Cu1 O1 [No. 64] by rev-vdW-DF2 (remark: doubtful) => density of states within about 0.2 eV of the Fermi energy 0.873 states/eV per atom
Li1 S1 Sc1 Te1 [No. 25] by PET-OMAD-S (machine-learned potential) => E_form -1.4 eV atom⁻¹
Si2 W1 [No. 225] by GGA-PBE (remark: doubtful) => mean Fermi velocity ⟨v_F⟩ 4.650 10⁵ m/s
Al1 In1 Sb2 [No. 160] by PET-OMat-S (machine-learned potential) => cell volume per atom 33 Å³ per atom
Bi1 Lu1 Sb1 Y1 [No. 160] by WC => density of states within about 0.2 eV of the Fermi energy 0.157 states/eV per atom, mean Fermi velocity ⟨v_F⟩ 7.045 10⁵ m/s
Cd1 O2 Zn1 [No. 123] by rev-vdW-DF2 => density of states within about 0.2 eV of the Fermi energy 0.081 states/eV per atom
Ge1 O4 Si1 [No. 65] by BLYP => cell volume per atom 9 Å³ per atom
wurtzite GaAs by r²SCAN => bulk modulus K 72 GPa [experiment: GaAs (cubic, F-43m): bulk modulus 75 GPa]